Q: What does DFT-r2SCAN give for RhCu4Ag4 (I4/mmm)?
A: The density is 10.15 g/cm³, the mean distance to the nearest neighbour is 2.609 Å, the lattice constant a is 8.045 Å, the lattice constant c is 3.988 Å, the mean distance from Cu to its 12 nearest neighbours is 2.705 Å and the mean distance from Ag to its 12 nearest neighbours is 2.742 Å.

Task: estimate the HLE16 result for Ge₄SeTeS₂ (Pm).
Answer: refractive index at 193 nm 1.197 and extinction coefficient at 193 nm 1.935

Q: What does mTASK give for the (112̄0) V₄W surface (R3̄m) (8.5 Å film)?
A: The work function is 4.5 eV.

Task: estimate the DFT-HSE06 result for Mg substituting for Ag in AgInSe2 (R-3m) (1 in 7).
Answer: computed gap between filled and empty levels 0.000 eV

Task: estimate the PET-OMAD-S (machine-learned potential) result for Cs₂CuBrCl₆ (I4/mmm).
Answer: elastic constant C44 3.60 GPa, Poisson's ratio (Hill average) 0.306, longitudinal speed of sound in a polycrystal 2.582 km/s, transverse speed of sound in a polycrystal 1.364 km/s and elastic Debye temperature 147.2 K

Q: What does MACE-MPA-0 (machine-learned potential) give for WCoGe (Pnma)?
A: The elastic Debye temperature is 332.2 K.

Task: estimate the DFT-PBEsol result for the (001) Pt₃Ge₂Si₂ surface (C2/m) (14.9 Å film).
Answer: surface energy 1.3 J/m²

Task: estimate the DFT-r2SCAN result for the (100) PdPtGe surface (I4̄m2) (9.9 Å film).
Answer: mean distance to the nearest neighbour 2.489 Å, distance between the film's outermost nuclei 8.190 Å and shortest distance between two atoms 2.433 Å